Computed values

formula & case & functional & remark & result \\
\hline
TiO2:Al,H (rutile, 1 Al_Ti + 1 H_i in 8 f.u.) & lowest arrangement found, (001) film at +2% biaxial strain, space group P1, the ideal rutile cell's axes a ≤ b & DFT (LDA) & not checked against measurements & unit-cell edge length a 4.553 Å; unit-cell edge length b 4.708 Å; lattice parameter c 2.881 Å; V_cell/Z 30.88 Å^3; maximum lattice angle deviation from 90° 0.7 ° \\
an isolated pair of neutral Ca and Mn atoms & lowest electronic state found, relative to the separate atoms & scalar-relativistic MP2 & not checked against measurements; far from CCSD(T), as second order isn't enough & interaction energy at a separation of 1.2 Å 24.34 eV; interaction energy at a separation of 1.3 Å 15.03 eV; interaction energy at a separation of 1.4 Å 9.717 eV; interaction energy at a separation of 1.5 Å 6.857 eV \\
breaking of the Si-O bond in a cluster model of SiO2, SiF3-OSiH3, on reaction with F⁻ in the aqueous phase & 3 further explicit waters, etchant at 1 mol/L, an alternative to the lowest path found, associative path & DLPNO-CCSD(T)/CBS//B3LYP-D4 plus ωB97M-V/SMD solvation & this method missed its lab check; rough, as a constrained structure stands in for a saddle & Gibbs free energy barrier at 25 °C (largest rise from the reactants or any preceding minimum) 56.2 kJ mol⁻¹ \\
isolated neutral Na–Ca diatomic system & lowest electronic state found, head-on collision, by centre-of-mass energy & scalar-relativistic MP2 & not checked against measurements & classical turning point at 1000 eV 0.4063 Å; classical turning point at 3000 eV 0.2468 Å \\
adsorbed NO layer on the Si-terminated (210) surface of HfSi (lattice constants b < c < a) & 1.07 nm² cell & r²SCAN+rVV10//rev-vdW-DF2 & not checked against measurements; the surface itself rearranges; may be too high, as it was run without spin & mean energy of adsorption per adsorbed species at 11.2 nm⁻² (more negative = stronger binding, zero = unbound) -2.14 eV \\
dissociative electron attachment to gas-phase InF3(C2H4) yielding F⁻ and InF2(C2H4) & - & ωB97M-V//ωB97X-D3(BJ) & not checked against measurements & thermochemical reaction threshold ΔE(0 K) 1.35 eV \\
W in place of Hf at the 180° domain wall on (010) in polar orthorhombic (Pca21) HfO2 & with the tetragonal pattern kept and the polar layers in register, charge +2, defect at (0, 0, 0) of the non-polar parent's cell, one defect per 53 Å² of wall & r²SCAN+rVV10 & - & minimum W bond length at the lowest-energy domain-wall site 1.83 Å; W Bader charge at the energetically favoured wall site 3.17 e; distance from W to its nearest bonded neighbor in the preferred domain 1.82 Å; net atomic charge of W from Bader analysis, preferred domain 3.15 e \\
gas-phase dissociation BH(NMe2)2 → B(NMe2)2 + H & - & PBE0-D3(BJ)//ωB97X-D3(BJ) & not checked against measurements & bond cleavage energy at 0 K 4.31 eV \\
unsupported 5-cation-layer Hf0.5Zr0.5O2 (101) slab cleaved from the tetragonal P42/nmc phase & indexed on a 3.6 × 3.6 × 5.2 Å cell, Hf and Zr in alternate planes, at +1.5% biaxial strain, bare & r²SCAN+rVV10 & not checked against measurements & σ11 for bulk material strained to match the film (axis 1 along the 7.27 Å in-plane cell edge, tension positive) 4.42 GPa; in-plane stress perpendicular to the 7.27 Å cell edge in the bulk crystal at the same strain (tensile positive) 2.15 GPa; magnitude of the in-plane shear stress along the 7.27 Å cell edge in the bulk crystal at the same strain 0.01 GPa \\
organosilicate glass (SiCOH) with one methyl group to three Si (modelled as Si30C10O55H30) & one H2 molecule, at one cell's lowest site, centred 2.97 Å from the nearest atom of the undisturbed glass, closest contact H to O 2.78 Å & rev-vdW-DF2 on r²SCAN+rVV10 geometries & not checked against measurements; the glass is a bond-switching model & incorporation energy E_inc (free-gas reference, negative means bound) -0.12 eV \\
the reaction Co(acac)3* + H* → Co(acac)2* + Hacac* on Si-terminated CoSi2(111) & Hacac: acetylacetone (enol), acac: acetylacetonate & optB88-vdW//rev-vdW-DF2 & this method puts whole depositions too far uphill & reaction energy at infinite separation of the adsorbed species -0.60 eV \\
cubic BAs & interstitial W & r²SCAN with HSE06 band edges & a lower state may be missing; such peaks were too low in GaN & emission peak energy for radiative electron capture in charge state +1 0.98 eV \\